DFT results

| crystal | space group | system | method | remark | result | experimental value |
|---|---|---|---|---|---|---|
| ZnTe | P6₄22 | - | r2SCAN | - | calculated VBM–CBM gap 0.99 eV | ZnTe (phase not stated): band gap = 2.26 eV (300 K, direct; zincblende and wurtzite not distinguished) |
| MnCuBaSe₃ | P2₁/m | - | PBEsol | - | a 8.017 angstrom; length of lattice vector b 3.990 angstrom; c-axis length 8.965 angstrom; volumetric mass density 6.042 g/cm3; average nearest-neighbour interatomic distance 2.582 angstrom; conventional unit cell angle β 109.2 ° | - |
| Al2NiAg3 | C2/m | - | HSE06 | doubtful: it relaxed to a cell whose proportions differ from the given one's by over 8% | average DOS within approximately ±0.2 eV of the Fermi level 0.247 states/eV per atom | - |
| Os2B3 | P63/mmc | - | PBEsol | - | average DOS within approximately ±0.2 eV of the Fermi level 0.181 states/eV per atom; Hill shear modulus 209.8 GPa; Young's modulus (Voigt–Reuss–Hill average) 526.2 GPa; elastic modulus C11 549.9 GPa; elastic modulus C12 215.8 GPa; elastic modulus C33 897.1 GPa | - |
| YNaRbCsCl₆ | F4̄3m | -0.8% biaxial strain parallel to (001) | MACE-MPA-0 (machine-learned potential) | - | energy difference ΔE with respect to the unstrained lattice 0.572 meV/atom; avg. in-plane stress (+ = tension) -0.367 GPa | - |
| Hg₃Sn₃S₂Te₄ | Pm | - | r2SCAN | - | average DOS within approximately ±0.4 eV of the Fermi level 0.253 states/eV per atom | - |
| PtCo₅NbTi | Pmm2 | - | r2SCAN | - | volume 12.1 Å³ per atom | - |
| Cd5HgSTe5 | Pmm2 | - | GLLB-SC | - | me* 0.06 m_e | - |